Calculated properties

1. α-cristobalite SiO2(101) with 4.9 Q3 silanols (single Si-OH) per nm², reaction O-H* + SiMe3Cl → O-SiMe3* + HCl (first ligand exchange), 1.63 nm² cell: HSE06-D3(BJ)//r2SCAN+rVV10 (remark: not checked against measurements) adsorption energy of the reactant before it reacts (negative values mean binding) -0.66 eV, reaction energy from separated reactants to separated products -0.32 eV, reaction energy for the lowest-energy site found, between separated reactants and separated products -0.38 eV, pre-desorption reaction energy, from separated reactants to adsorbed products -0.60 eV, ΔE_des of the gaseous product 0.28 eV
2. Si(100)-(2×1), with one F on each dimer atom, etch step (*Si)2(*SiF)Si• + HBr(g) → (*Si)2(*SiF)SiBr + H(g) (the dangling bond taking Br from HBr), 1.18 nm² cell: HSE06-D3(BJ)//r2SCAN+rVV10 (remark: not checked against measurements) ΔE_ads before reaction (negative if bound) -0.34 eV, reaction energy from the separated reactants to the separated products 0.25 eV, energy of the adsorbed product state with respect to the separated reactants 0.23 eV, energy change on desorption of the gaseous product 0.01 eV